First-principles data

F6 H1 K3 Zn2 in I4/mmm by r2SCAN => elongation of the equilibrium shape 1, flatness of the equilibrium shape 1.52, share of the equilibrium shape on its main form of face 41 %, mean surface energy of the equilibrium shape 0.34 J/m², formation energy of a 5 nm particle -2.446 eV per atom, sphericity of the equilibrium shape 0.876
orthorhombic perovskite strontium hafnium oxide in Pnma by r2SCAN for the defects, against the other code's G0W0 band edges => p-type doping limit above G0W0's valence-band top 1.47 eV, n-type doping limit below G0W0's conduction-band bottom 0.27 eV
Sr5Nb5O17 in Pnnm by r2SCAN => elongation of the equilibrium shape 1.18, flatness of the equilibrium shape 2.06, share of the equilibrium shape on its main form of face 55 %, mean surface energy of the equilibrium shape 0.80 J/m², formation energy of a 5 nm particle -3.081 eV per atom
Hg1 S4 Si1 Zn1 in I-4 by r2SCAN => bulk modulus 44 GPa
orthorhombic perovskite yttrium orthoscandate(121) surface by r2SCAN+rVV10 => ionization potential 6.44 eV
Cu1 Na1 Pt1 in P4/nmm by r2SCAN+rVV10 => theoretical band gap 0.00 eV
Cu1 Ga1 Mg2 S4 in I-42m by r2SCAN+U, scaled to measurement => energy of Mn²⁺'s emission from r2SCAN+U 2.14 eV
Al1 Cd1 Cu1 Te3 in Cm by HSE06 => theoretical least direct gap 1.51 eV
Gd5 Li1 in Pmma by r2SCAN (remark: the magnetic order is undecided) => largest atomic moment 7.56 μB, magnetisation 0.00 T, size of the spin polarisation at Fermi level 0.00 %, lead of parallel spins over the best other order -3 meV per magnetic atom
Ni1 Sc2 Si3(20-21) surface in P6/mmm, nonmagnetic calculation by r2SCAN => work function 4.10 eV
Mo1 Re2 Ti1 in Fm-3m by r2SCAN => density 14.23 g/cm³, energy above competing phases -30 meV/atom, cohesive energy 6.69 eV/atom, states at Fermi level 0.32 per eV per atom
Ga4 Sb2 Se1 Sn1 in I-42m by r2SCAN+rVV10 => density 5.44 g/cm³, energy above competing phases 47 meV/atom, cohesive energy 3.21 eV/atom
Ag2 Be1 S4 Si1 in I-4, C<sub>i</sub> defect by r2SCAN, against HSE06's band edges => defect's donor level, below the conduction-band bottom 2.50 eV, defect's acceptor level, above the valence-band top 2.26 eV, defect's deepest level, from the nearer band edge 1.13 eV
Ga1 Hg1 Sb1 Te1 in Pmn2<sub>1</sub> by HSE06 => theoretical band gap 0.39 eV
Cd2 Mg2 Se1 Te3 in C2 by DD-r2SCANH with spin-orbit coupling => excess of the least direct gap over the band gap by DD-r2SCANH 0.00 eV
B2 Ir3 La1 in P6/mmm by r2SCAN => elongation of the equilibrium shape 1, flatness of the equilibrium shape 1.383, share of the equilibrium shape on its main form of face 39 %, mean surface energy of the equilibrium shape 1.63 J/m², formation energy of a 5 nm particle -0.525 eV per atom, sphericity of the equilibrium shape 0.93